K2TeIBr3 (Fmm2, no. 42) by DFT (PBEsol) → mean atomic volume 36.9 A^3/atom
CaPd2In7 (I4/mmm, no. 139), neutral In-on-Pd antisite defect (In_Pd), 30-atom simulation cell, with respect to the elemental phases by DFT (PBEsol) → defect formation energy 1.74 eV
Ag9Cu (110) surface (Pmmm, no. 47), 6.9 Å thick layer by r2SCAN meta-GGA → surface energy per unit area 0.93 J/m2
HfTaW2Si2 (Fmm2, no. 42) by PET-OMAD-S (machine-learned potential) → mean atomic volume 15.4 A^3/atom